{"formula": "NaGaO2", "sg": "#166", "xc": "r²SCAN", "E_f [eV/atom]": -1.74}